* W2Se3Te (P2/m), As substituting for Te, 1 in 4: r²SCAN (remark: doubtful: the moment doesn't fit the electron count, so bands are partly filled on this k-mesh) total magnetic moment per cell 0.656 μ_B, largest atomic spin magnetic moment 0.121 μ_B
* Fe2IrCo2NiGa2 (P-4m2), neutral Ni-on-Ga antisite, 32-atom cell: r²SCAN (remark: doubtful) total magnetic moment per cell 38.63 μ_B
* HPN2 (P212121), point defect V(N) (q = 0) (2-fold site), supercell size: 32 atoms: DFT-LDA total magnetic moment per cell 1 μ_B, largest atomic spin magnetic moment 0.382 μ_B
* orthorhombic CaZrO3, point defect Cd(Zr), 1 in every 8 substituted: GGA-PBEsol (remark: doubtful: the moment doesn't fit the electron count, so bands are partly filled on this k-mesh) total magnetic moment per cell 0.888 μ_B, largest atomic spin magnetic moment 0.198 μ_B
* cubic MgO2, point defect Na(Mg), 1 in every 16 substituted: WC total magnetic moment per cell 0.986 μ_B, largest atomic spin magnetic moment 0.067 μ_B
* PtNiPb2O6 (R3), point defect V(O) (q = 0) (site 2 of 2), supercell size: 40 atoms: HSE12 (remark: not the ground state) total magnetic moment per cell 8 μ_B, largest atomic spin magnetic moment 1.767 μ_B
* Ba2GaNbO6 (P4/mmm), neutral Nb vacancy, 40-atom cell: r²SCAN-L total magnetic moment per cell 5 μ_B, largest atomic spin magnetic moment 0.479 μ_B
* BaSi4O9 (P-6c2), point defect Be(Si) (4-fold site), 1 in every 8 substituted: r²SCAN+rVV10 total magnetic moment per cell 2 μ_B, largest atomic spin magnetic moment 0.656 μ_B
* CaLa2Se4 (P2/m), point defect Bi(Ca), 1 in every 4 substituted: BLYP (remark: doubtful) total magnetic moment per cell 0.001 μ_B, largest atomic spin magnetic moment 0.000 μ_B
* Na2LiIrCl6 (R3), Cd substituting for Na (site 1 of 2), 1 in 8: DFT-LDA total magnetic moment per cell 0.997 μ_B, largest atomic spin magnetic moment 0.173 μ_B
* RaIn2P2 (P63/mmc), Cd substituting for In, 1 in 12: r²SCAN (remark: doubtful: the moment doesn't fit the electron count, so bands are partly filled on this k-mesh) total magnetic moment per cell 0.782 μ_B, largest atomic spin magnetic moment 0.071 μ_B
* MgZrNb2O8 (P2), Lu substituting for Zr, 1 in 4: Hartree-Fock (remark: doubtful: the cell isn't fully relaxed) total magnetic moment per cell 1 μ_B, largest atomic spin magnetic moment 0.580 μ_B
* PdF4 (I41md), point defect Ag(Pd), 1 in every 8 substituted: r²SCAN+D3(BJ)-ATM total magnetic moment per cell 1 μ_B, largest atomic spin magnetic moment 0.282 μ_B
* monoclinic LaNbO4, point defect Al(Nb), 1 in every 4 substituted: optB86b-vdW total magnetic moment per cell 2 μ_B, largest atomic spin magnetic moment 0.492 μ_B
* Ca4NiO6 (R-3c), point defect Sc(Ca) (8-fold site), Sc doping level: 6.25%: HLE17 total magnetic moment per cell 1 μ_B, largest atomic spin magnetic moment 0.486 μ_B
* Co2In3 (P-3m1), neutral In interstitial, 30-atom cell: GGA-PBEsol (remark: doubtful) total magnetic moment per cell 0.000 μ_B
* layered LiCrO2 (R-3m), N substituting for O, 1 in 14: mBJ (remark: not the ground state) total magnetic moment per cell 20 μ_B, largest atomic spin magnetic moment 2.723 μ_B
* double perovskite Sr2CoReO6, point defect V(O) (q = 0) (6-fold site), supercell size: 30 atoms: GGA-PBEsol (remark: doubtful) total magnetic moment per cell 4 μ_B, largest atomic spin magnetic moment 2.239 μ_B
* MgFeF4 (C2/c), point defect O(F) (next to 1 Fe and 2 Mg), 1 in every 16 substituted: AM05 total magnetic moment per cell 17 μ_B, largest atomic spin magnetic moment 3.459 μ_B
* SiO2 (I-42d), point defect Li(Si), Li doping level: 12.5%: optPBE-vdW total magnetic moment per cell 3 μ_B, largest atomic spin magnetic moment 0.508 μ_B
* Rb2PtAs2 (C2/c), point defect Li(i) (q = 0), supercell size: 30 atoms: DFT-LDA total magnetic moment per cell 0.950 μ_B, largest atomic spin magnetic moment 0.189 μ_B
* AgCu4F8 (C2/m), point defect Ag(Cu) (q = 0) (site 1 of 2), supercell size: 26 atoms: DFT-LDA total magnetic moment per cell 4.516 μ_B, largest atomic spin magnetic moment 0.574 μ_B
* Co3C2Se2O10 (C2/m), point defect Ir(Co) (site 1 of 2), 1 in every 6 substituted: vdW-DF2 total magnetic moment per cell 14 μ_B, largest atomic spin magnetic moment 2.499 μ_B
* FrYO2 (P63/mmc), point defect O(i) (q = 0), supercell size: 32 atoms: r²SCAN total magnetic moment per cell 2 μ_B, largest atomic spin magnetic moment 0.981 μ_B